DFT (r2SCAN) predicts that diffusion of the pair of substitutional As and a vacancy on Si sites along the Σ3 (111)[1-10] symmetric tilt grain boundary in diamond-cubic Si (charge 0) (remark: not checked against measurements) has a defect segregation energy E_seg, referenced to the same defect in bulk silicon (negative if bound) of -0.12 eV.